{"formula": "manganese titanium oxide (Mn₃Ti₃O₈)", "sg": "No. 44", "xc": "r2SCAN+U", "cell volume per atom [Å³ per atom]": 11.7}
{"formula": "β-lithium phosphate", "case": "gap: HSE06, wavelength: 589, thickness: 500", "xc": "r2SCAN with independent particles and HSE06's gap", "independent-particle electronic dielectric constant": 2.43}
{"formula": "2H-AuAlO2", "sg": "P63/mmc", "xc": "HSE06 hybrid DFT", "computed band-gap energy [eV]": 1.88}
{"formula": "Cs₆NaSbTe", "sg": "No. 174", "xc": "r2SCAN meta-GGA", "E_f [eV atom⁻¹]": -0.63}
{"formula": "potassium osmium tantalum oxide (K₂OsTaO₆)", "sg": "No. 123", "xc": "r2SCAN meta-GGA", "mass density [g/cm³]": 7.39, "decomposition energy (negative if stable) [meV per atom]": 16, "cohesion energy [eV atom⁻¹]": 5.67}
{"formula": "Hg₃O₂I", "sg": "No. 2", "xc": "HSE06 hybrid DFT", "computed direct band gap [eV]": 1.04}
{"formula": "lanthanum zinc silicide (LaZnSi)", "sg": "No. 109", "xc": "GGA-PBE", "net magnetization [μ_B/atom]": 0.00}
{"formula": "KHP₂O₆", "sg": "No. 1", "xc": "DD-r2SCANH", "minimum direct energy gap less the fundamental gap with the dielectric-dependent hybrid DD-r²SCANH [eV]": 0.00}
{"formula": "PTeO₄F", "sg": "No. 9", "xc": "r2SCAN meta-GGA", "net magnetization [μ_B/atom]": 0.00}
{"formula": "LiPdBe intermetallic", "sg": "No. 99", "xc": "r2SCAN meta-GGA", "modulus of rigidity [GPa]": 35, "tensile modulus [GPa]": 84}
{"formula": "Li2Mn3O2F4", "sg": "P-4m2", "case": "transition: Curie", "xc": "r2SCAN+U fit to orders, Monte Carlo", "TC (energy-mapping method) [K]": 77}
{"formula": "TaCo3H", "sg": "P63/mmc", "xc": "r2SCAN meta-GGA", "cell volume per atom [Å³ per atom]": 9.9}
{"formula": "Hf₅GeC₄", "sg": "No. 194", "xc": "GGA-PBE", "E_f [eV atom⁻¹]": -0.89}
{"formula": "AgMnTeO₆", "sg": "No. 5", "xc": "GGA-PBE", "net magnetization [μ_B/atom]": 0.23}
{"formula": "barium copper oxide (BaCu₃O₄)", "sg": "No. 65", "xc": "a test of r2SCAN's magnetic order (no splitting calculated)", "average altermagnetic splitting ⟨ΔE⟩ from HSE06 [eV]": 0.000}
{"formula": "TlSbTe₂ (thallium antimony telluride)", "sg": "No. 166", "xc": "r2SCAN+rVV10", "modulus of rigidity [GPa]": 22, "tensile modulus [GPa]": 54}